crystal	case	theory	remark	reactive adsorption energy from the gas (negative if exothermic) [eV]
NH₃ on a GaN(0001) slab with OH on three out of four top Ga atoms and H₂O on the others	coverage 0.95 per nm², reacted: NH4 (with H from the surface, unbound)	ωB97M-V//r2SCAN+rVV10	not checked against measurements; the slab has an unscreened polarization field; the surface is metastable, as it has a lower form; other products may be lower	-0.84
adsorption structure of HBr on bare, non-hydroxylated m-HfO₂(1̄11)	coverage 0.76 per nm², reacted: split into Br (on Hf) and H (on O), 1 Br-H bond opened	ωB97M-V//r2SCAN+rVV10	not checked against measurements; other products may be lower	-2.39
MoCl₅ on θ = 0.25 ML O (hcp hollows, 2×2) on Ru(0001)	coverage 0.99 per nm², reacted: split into MoCl4 (on Ru) and Cl (on Ru), 1 Mo-Cl bond opened	vdW-DF2	not checked against measurements; other products may be lower	-3.05
EtI adsorbed on bare Co(0001)	coverage 1.19 per nm², reacted: split into C2H5 (on Co) and I (on Co), 1 I-C bond opened	vdW-DF2	the same calculation in r2SCAN+rVV10 missed its lab check; other products may be lower	-1.31
F₂ on fluorinated β-Ga₂O₃(010) (2.9 terminal F and 8.7 bridging F per nm²)	coverage 0.73 per nm², reacted: split into F (on O) and F (on Ga), 1 F-F bond opened	HSE06-D3//r2SCAN+rVV10	not checked against measurements; the surface is metastable, as it has a lower form; other products may be lower	-1.22
acetylacetone (enol) adsorbed on fluorinated wurtzite ZnO(10-10), with 11.9 F per nm²	coverage 0.75 per nm², reacted: split into C5H7O2 (on Zn) and H (on O), 1 O-H bond opened	RPBE-D3//r2SCAN+rVV10	not checked against measurements; the surface is metastable, as it has a lower form; other products may be lower	-0.83
HI adsorbed on Ir(111)-(2×2)-O with 0.25 ML O in fcc hollows	coverage 0.98 per nm², reacted: split into I (on Ir) and H (on O), 1 I-H bond opened	r2SCAN+rVV10	not checked against measurements; other products may be lower	-2.21
acetic acid adsorbed on amorphous SiO2 with 2.1 OSiMe3 and 2.1 OH per nm²	coverage 0.69 per nm², reacted: C3H7O2 (with CH3 from the surface, on Si)	HSE06-D3//r2SCAN+rVV10	not checked against measurements; one small patch, and a learned potential made the glass; the surface is metastable, as it has a lower form; other products may be lower	-1.21
HCl adsorbed on bare Nb(110)	coverage 0.81 per nm², reacted: split into Cl (on Nb) and H (on Nb), 1 Cl-H bond opened	r2SCAN+rVV10	this method missed its lab check; other products may be lower	-3.89
SiMe2(NMe2)2 adsorbed on bare rutile SnO2(110)	coverage 0.78 per nm², reacted: split into SiC4H12N (on O) and C2H6N (on Sn), 1 Si-N bond opened	RPBE-D3//r2SCAN+rVV10	not checked against measurements; depends on the slab's thickness; other products may be lower	-2.14
SiCl4 adsorbed on bare zinc-blende ZnS(110)	coverage 0.82 per nm², reacted: split into SiCl3 (on S and Zn) and Cl (on Zn), 1 Si-Cl bond opened	r2SCAN+rVV10	this method missed its lab check; other products may be lower	-0.68
F₂ on 4H-SiC(0001) terminated by one OH group per surface Si atom	coverage 1.02 per nm², reacted: split into F (on Si) and HF (with H from the surface, unbound), 1 F-F bond opened	RPBE-D3//r2SCAN+rVV10	not checked against measurements; an idealized termination; other products may be lower	-3.34